Simulation summary

* La8Mg2In (C2/m): r2SCAN meta-GGA EFG V$_{zz}$ (Mg) 0.28 ×10²¹ V/m², asymmetry parameter η of the Mg EFG tensor 0.17, abs(C$_Q$) for Mg 1.35 MHz, max. NQR freq. (Mg) 0.404 MHz, EFG V$_{zz}$ (In) -2.54 ×10²¹ V/m², asymmetry parameter η of the In EFG tensor 0.89
* Y3Mg3PdAu2 (P-62m): r2SCAN meta-GGA EFG V$_{zz}$ (Y) 2.62 ×10²¹ V/m², asymmetry parameter η of the Y EFG tensor 0.83, EFG V$_{zz}$ (Mg) 0.44 ×10²¹ V/m², asymmetry parameter η of the Mg EFG tensor 0.79, abs(C$_Q$) for Mg 2.12 MHz, max. NQR freq. (Mg) 0.580 MHz
* TaMnSi (Pnma): r2SCAN meta-GGA EFG V$_{zz}$ (Ta) -7.00 ×10²¹ V/m², asymmetry parameter η of the Ta EFG tensor 0.47, abs(C$_Q$) for Ta 536 MHz, max. NQR freq. (Ta) 112 MHz, EFG V$_{zz}$ (Mn) -1.45 ×10²¹ V/m², asymmetry parameter η of the Mn EFG tensor 0.54
* TaNb$_3$V (C2/m, #12): r2SCAN meta-GGA EFG V$_{zz}$ (Ta) 2.21 ×10²¹ V/m², asymmetry parameter η of the Ta EFG tensor 0.68, abs(C$_Q$) for Ta 169 MHz, max. NQR freq. (Ta) 34.5 MHz, EFG V$_{zz}$ (V) -0.60 ×10²¹ V/m², asymmetry parameter η of the V EFG tensor 0.02
* BaCa2RuO5 (Immm): r2SCAN meta-GGA EFG V$_{zz}$ (Ba) 13.9 ×10²¹ V/m², asymmetry parameter η of the Ba EFG tensor 0.03, abs(C$_Q$) for Ba 79.6 MHz, max. NQR freq. (Ba) 39.8 MHz, EFG V$_{zz}$ (Ca) -2.44 ×10²¹ V/m², asymmetry parameter η of the Ca EFG tensor 0.82
* Mg$_3$Cu$_2$Zn$_7$ (R-3m, #166): r2SCAN meta-GGA EFG V$_{zz}$ (Cu) -1.76 ×10²¹ V/m², asymmetry parameter η of the Cu EFG tensor 0.00, abs(C$_Q$) for Cu 9.34 MHz, max. NQR freq. (Cu) 4.67 MHz
* Pd$_2$Au$_3$Ga$_2$ (C2/m, #12): r2SCAN meta-GGA EFG V$_{zz}$ (Pd) -4.77 ×10²¹ V/m², asymmetry parameter η of the Pd EFG tensor 0.36, abs(C$_Q$) for Pd 76.2 MHz, max. NQR freq. (Pd) 22.3 MHz, EFG V$_{zz}$ (Ga) 5.53 ×10²¹ V/m², asymmetry parameter η of the Ga EFG tensor 0.14
* KTl$_2$VO$_4$ (Pmn2$_1$, #31): r2SCAN+rVV10 EFG V$_{zz}$ (V) 0.82 ×10²¹ V/m², asymmetry parameter η of the V EFG tensor 0.46, abs(C$_Q$) for V 1.02 MHz, max. NQR freq. (V) 0.215 MHz